We ran phonons alone in PBEsol, at 300 K on Zn3Ag [P6_3/mmc] and found that its electron mean free path λ (300 K) is 18.7 nm. We ran phonons alone in PBEsol, at 300 K on NiRe3 [P6_3/mmc] and found that its electron mean free path λ (300 K) is 14.5 nm. When Zn3Cu [P6_3/mmc] is calculated with phonons alone in PBEsol, at 300 K, the electron mean free path λ (300 K) is 23.5 nm. When titanium tin carbide MAX phase [P6_3/mmc] is calculated with phonons alone in PBEsol, at 300 K, the electron mean free path λ (300 K) is 10.7 nm. We ran phonons alone in PBEsol, at 300 K on D019 Ir3W and found that its electron mean free path λ (300 K) is 7.4 nm. We ran phonons alone in PBEsol, at 300 K on zirconium tin carbide MAX phase and found that its electron mean free path λ (300 K) is 9.6 nm.